* K3I2Br in Immm, orthorhombic: r²SCAN+rVV10 shifted to the HSE06 gap direct absorption onset at α = 1 μm⁻¹ 5.10 eV, theoretical energy difference ΔE (absorption onset minus band gap) 0.09 eV, direct absorption onset at α = 10 μm⁻¹ 6.03 eV, coefficient of direct absorption for 589 nm light 0.00 per μm, η_max of an ideal 0.5 μm thick solar cell (direct transitions only) 0.0 %
* InNaOSe in Pmc21, orthorhombic: r²SCAN shifted to the HSE06 gap direct absorption onset at α = 1 μm⁻¹ 2.84 eV, theoretical energy difference ΔE (absorption onset minus band gap) 0.16 eV, direct absorption onset at α = 10 μm⁻¹ 3.49 eV, coefficient of direct absorption for 589 nm light 0.00 per μm, η_max of an ideal 0.5 μm thick solar cell (direct transitions only) 6.2 %
* RbAgCeF6 in P312: r²SCAN shifted to the HSE06 gap direct absorption onset at α = 1 μm⁻¹ 3.25 eV, theoretical energy difference ΔE (absorption onset minus band gap) 0.21 eV, direct absorption onset at α = 10 μm⁻¹ 3.28 eV, coefficient of direct absorption for 589 nm light 0.00 per μm, η_max of an ideal 0.5 μm thick solar cell (direct transitions only) 1.7 %
* Fe4Bi2O9 in Pbam, orthorhombic: r²SCAN+U shifted to the HSE06 gap direct absorption onset at α = 1 μm⁻¹ 3.72 eV, theoretical energy difference ΔE (absorption onset minus band gap) 0.13 eV, direct absorption onset at α = 10 μm⁻¹ 4.07 eV, coefficient of direct absorption for 589 nm light 0.00 per μm, η_max of an ideal 0.5 μm thick solar cell (direct transitions only) 0.5 %
* C5H12F5N2P in Cc, monoclinic: r²SCAN+rVV10 shifted to the HSE06 gap direct absorption onset at α = 1 μm⁻¹ 5.02 eV, theoretical energy difference ΔE (absorption onset minus band gap) 0.08 eV, direct absorption onset at α = 10 μm⁻¹ 5.04 eV, coefficient of direct absorption for 589 nm light 0.00 per μm, η_max of an ideal 0.5 μm thick solar cell (direct transitions only) 0.0 %
* C14H10O2 in P-1: r²SCAN+rVV10 shifted to the HSE06 gap direct absorption onset at α = 1 μm⁻¹ 3.33 eV, theoretical energy difference ΔE (absorption onset minus band gap) 0.00 eV, direct absorption onset at α = 10 μm⁻¹ 3.49 eV, coefficient of direct absorption for 589 nm light 0.00 per μm, η_max of an ideal 0.5 μm thick solar cell (direct transitions only) 2.1 %
* BeTlRbBr4 in P21/m, monoclinic: r²SCAN shifted to the HSE06 gap with spin–orbit coupling direct absorption onset at α = 1 μm⁻¹ 4.79 eV, theoretical energy difference ΔE (absorption onset minus band gap) 0.15 eV, direct absorption onset at α = 10 μm⁻¹ 4.82 eV, coefficient of direct absorption for 589 nm light 0.00 per μm, η_max of an ideal 0.5 μm thick solar cell (direct transitions only) 0.0 %
* Ag(NH3)2F·2NH3 in Pnna: r²SCAN+rVV10 shifted to the HSE06 gap direct absorption onset at α = 1 μm⁻¹ 4.75 eV, theoretical energy difference ΔE (absorption onset minus band gap) 0.30 eV, direct absorption onset at α = 10 μm⁻¹ 5.31 eV, coefficient of direct absorption for 589 nm light 0.00 per μm, η_max of an ideal 0.5 μm thick solar cell (direct transitions only) 0.0 %
* W3ZrTl2O12 in C2, monoclinic: r²SCAN shifted to the HSE06 gap direct absorption onset at α = 1 μm⁻¹ 4.54 eV, theoretical energy difference ΔE (absorption onset minus band gap) 0.22 eV, direct absorption onset at α = 10 μm⁻¹ 5.01 eV, coefficient of direct absorption for 589 nm light 0.00 per μm, η_max of an ideal 0.5 μm thick solar cell (direct transitions only) 0.0 %
* MnAl2Se2S2 in C2: r²SCAN shifted to the HSE06 gap direct absorption onset at α = 1 μm⁻¹ 3.76 eV, theoretical energy difference ΔE (absorption onset minus band gap) 0.21 eV, direct absorption onset at α = 10 μm⁻¹ 4.19 eV, coefficient of direct absorption for 589 nm light 0.00 per μm, η_max of an ideal 0.5 μm thick solar cell (direct transitions only) 0.4 %
* AcMg2VN4 in Pmn21: r²SCAN shifted to the HSE06 gap direct absorption onset at α = 1 μm⁻¹ 3.70 eV, theoretical energy difference ΔE (absorption onset minus band gap) 0.30 eV, direct absorption onset at α = 10 μm⁻¹ 3.86 eV, coefficient of direct absorption for 589 nm light 0.00 per μm, η_max of an ideal 0.5 μm thick solar cell (direct transitions only) 0.6 %
* HoErO2Se in P21/m: r²SCAN shifted to the HSE06 gap (remark: 4f levels left out) direct absorption onset at α = 1 μm⁻¹ 3.91 eV, theoretical energy difference ΔE (absorption onset minus band gap) 0.13 eV, direct absorption onset at α = 10 μm⁻¹ 4.55 eV, coefficient of direct absorption for 589 nm light 0.00 per μm, η_max of an ideal 0.5 μm thick solar cell (direct transitions only) 0.1 %
* Rb2O2F2 in P21/c, monoclinic: r²SCAN shifted to the HSE06 gap direct absorption onset at α = 1 μm⁻¹ 3.81 eV, theoretical energy difference ΔE (absorption onset minus band gap) 0.24 eV, direct absorption onset at α = 10 μm⁻¹ 9.29 eV, coefficient of direct absorption for 589 nm light 0.00 per μm, η_max of an ideal 0.5 μm thick solar cell (direct transitions only) 0.4 %
* ScSrCsF6 in Imma, orthorhombic: r²SCAN shifted to the HSE06 gap direct absorption onset at α = 1 μm⁻¹ 8.61 eV, theoretical energy difference ΔE (absorption onset minus band gap) 0.16 eV, direct absorption onset at α = 10 μm⁻¹ 9.24 eV, coefficient of direct absorption for 589 nm light 0.00 per μm, η_max of an ideal 0.5 μm thick solar cell (direct transitions only) 0.0 %
* C10H8Cl2N2OPb in C2, monoclinic: r²SCAN+rVV10 shifted to the HSE06 gap direct absorption onset at α = 1 μm⁻¹ 3.13 eV, theoretical energy difference ΔE (absorption onset minus band gap) 0.07 eV, direct absorption onset at α = 10 μm⁻¹ 3.13 eV, coefficient of direct absorption for 589 nm light 0.00 per μm, η_max of an ideal 0.5 μm thick solar cell (direct transitions only) 2.7 %
* C13H13NO2 in Cc: r²SCAN+rVV10 shifted to the HSE06 gap direct absorption onset at α = 1 μm⁻¹ 4.67 eV, theoretical energy difference ΔE (absorption onset minus band gap) 0.04 eV, direct absorption onset at α = 10 μm⁻¹ 4.71 eV, coefficient of direct absorption for 589 nm light 0.00 per μm, η_max of an ideal 0.5 μm thick solar cell (direct transitions only) 0.0 %
* BaZnO2 in Cmcm: r²SCAN shifted to the HSE06 gap direct absorption onset at α = 1 μm⁻¹ 3.95 eV, theoretical energy difference ΔE (absorption onset minus band gap) 0.08 eV, direct absorption onset at α = 10 μm⁻¹ 4.92 eV, coefficient of direct absorption for 589 nm light 0.00 per μm, η_max of an ideal 0.5 μm thick solar cell (direct transitions only) 0.1 %
* Mn2SrRaO6 in P63/mmc, hexagonal: r²SCAN+U shifted to the HSE06 gap direct absorption onset at α = 1 μm⁻¹ 3.59 eV, theoretical energy difference ΔE (absorption onset minus band gap) 0.11 eV, direct absorption onset at α = 10 μm⁻¹ 3.83 eV, coefficient of direct absorption for 589 nm light 0.00 per μm, η_max of an ideal 0.5 μm thick solar cell (direct transitions only) 1.0 %
* Re2NaCsO8 in P-3m1, trigonal: r²SCAN shifted to the HSE06 gap direct absorption onset at α = 1 μm⁻¹ 6.11 eV, theoretical energy difference ΔE (absorption onset minus band gap) 0.08 eV, direct absorption onset at α = 10 μm⁻¹ 6.16 eV, coefficient of direct absorption for 589 nm light 0.00 per μm, η_max of an ideal 0.5 μm thick solar cell (direct transitions only) 0.0 %
* C20H34N4O8Pd in P-1, triclinic: r²SCAN+rVV10 shifted to the HSE06 gap direct absorption onset at α = 1 μm⁻¹ 4.89 eV, theoretical energy difference ΔE (absorption onset minus band gap) 0.73 eV, direct absorption onset at α = 10 μm⁻¹ 4.92 eV, coefficient of direct absorption for 589 nm light 0.00 per μm, η_max of an ideal 0.5 μm thick solar cell (direct transitions only) 0.0 %
* Cd2Ag2KF7 in Imm2, orthorhombic: r²SCAN shifted to the HSE06 gap direct absorption onset at α = 1 μm⁻¹ 3.80 eV, theoretical energy difference ΔE (absorption onset minus band gap) 1.18 eV, direct absorption onset at α = 10 μm⁻¹ 5.92 eV, coefficient of direct absorption for 589 nm light 0.00 per μm, η_max of an ideal 0.5 μm thick solar cell (direct transitions only) 0.3 %
* ReTl2Cl4F2 in C2/m, monoclinic: r²SCAN+rVV10 shifted to the HSE06 gap direct absorption onset at α = 1 μm⁻¹ 2.86 eV, theoretical energy difference ΔE (absorption onset minus band gap) 0.16 eV, direct absorption onset at α = 10 μm⁻¹ 4.41 eV, coefficient of direct absorption for 589 nm light 0.00 per μm, η_max of an ideal 0.5 μm thick solar cell (direct transitions only) 3.8 %
* Mn2Sr3O6 in R-3c, rhombohedral: r²SCAN+U shifted to the HSE06 gap direct absorption onset at α = 1 μm⁻¹ 3.31 eV, theoretical energy difference ΔE (absorption onset minus band gap) 0.34 eV, direct absorption onset at α = 10 μm⁻¹ 3.72 eV, coefficient of direct absorption for 589 nm light 0.00 per μm, η_max of an ideal 0.5 μm thick solar cell (direct transitions only) 1.9 %
* Ba2VO9P2 in C2/c, monoclinic: r²SCAN+U shifted to the HSE06 gap direct absorption onset at α = 1 μm⁻¹ 3.98 eV, theoretical energy difference ΔE (absorption onset minus band gap) 0.02 eV, direct absorption onset at α = 10 μm⁻¹ 6.42 eV, coefficient of direct absorption for 589 nm light 0.00 per μm, η_max of an ideal 0.5 μm thick solar cell (direct transitions only) 0.0 %
* RbCeTa2O7 in P4/mmm: r²SCAN+U shifted to the HSE06 gap direct absorption onset at α = 1 μm⁻¹ 5.16 eV, theoretical energy difference ΔE (absorption onset minus band gap) 2.35 eV, direct absorption onset at α = 10 μm⁻¹ 6.09 eV, coefficient of direct absorption for 589 nm light 0.00 per μm, η_max of an ideal 0.5 μm thick solar cell (direct transitions only) 2.8 %
* Li6CoOF6 in C2/m: r²SCAN+U shifted to the HSE06 gap direct absorption onset at α = 1 μm⁻¹ 4.15 eV, theoretical energy difference ΔE (absorption onset minus band gap) 0.23 eV, direct absorption onset at α = 10 μm⁻¹ 5.56 eV, coefficient of direct absorption for 589 nm light 0.00 per μm, η_max of an ideal 0.5 μm thick solar cell (direct transitions only) 0.0 %
* PbLiRb2Br5 in Cmc21, orthorhombic: r²SCAN+rVV10 shifted to the HSE06 gap direct absorption onset at α = 1 μm⁻¹ 4.07 eV, theoretical energy difference ΔE (absorption onset minus band gap) 0.25 eV, direct absorption onset at α = 10 μm⁻¹ 4.89 eV, coefficient of direct absorption for 589 nm light 0.00 per μm, η_max of an ideal 0.5 μm thick solar cell (direct transitions only) 0.0 %
* HfCl4 in P2/c, monoclinic: r²SCAN+rVV10 shifted to the HSE06 gap direct absorption onset at α = 1 μm⁻¹ 5.35 eV, theoretical energy difference ΔE (absorption onset minus band gap) 0.15 eV, direct absorption onset at α = 10 μm⁻¹ 5.54 eV, coefficient of direct absorption for 589 nm light 0.00 per μm, η_max of an ideal 0.5 μm thick solar cell (direct transitions only) 0.0 %
* SnZnSrF6 in P312, trigonal: r²SCAN shifted to the HSE06 gap direct absorption onset at α = 1 μm⁻¹ 5.08 eV, theoretical energy difference ΔE (absorption onset minus band gap) 0.32 eV, direct absorption onset at α = 10 μm⁻¹ 5.21 eV, coefficient of direct absorption for 589 nm light 0.00 per μm, η_max of an ideal 0.5 μm thick solar cell (direct transitions only) 0.0 %
* KRb3Cs4H8 in R-3m, rhombohedral: r²SCAN+rVV10 shifted to the HSE06 gap direct absorption onset at α = 1 μm⁻¹ 3.45 eV, theoretical energy difference ΔE (absorption onset minus band gap) 0.12 eV, direct absorption onset at α = 10 μm⁻¹ 3.97 eV, coefficient of direct absorption for 589 nm light 0.00 per μm, η_max of an ideal 0.5 μm thick solar cell (direct transitions only) 1.5 %
* C13H13ClN2O in P-1, triclinic: r²SCAN+rVV10 shifted to the HSE06 gap direct absorption onset at α = 1 μm⁻¹ 2.77 eV, theoretical energy difference ΔE (absorption onset minus band gap) 0.13 eV, direct absorption onset at α = 10 μm⁻¹ 2.77 eV, coefficient of direct absorption for 589 nm light 0.00 per μm, η_max of an ideal 0.5 μm thick solar cell (direct transitions only) 6.5 %
* C10H17Cl5ORuS2 in P-1, triclinic: r²SCAN+rVV10 shifted to the HSE06 gap direct absorption onset at α = 1 μm⁻¹ 4.33 eV, theoretical energy difference ΔE (absorption onset minus band gap) 0.22 eV, direct absorption onset at α = 10 μm⁻¹ 5.35 eV, coefficient of direct absorption for 589 nm light 0.00 per μm, η_max of an ideal 0.5 μm thick solar cell (direct transitions only) 0.0 %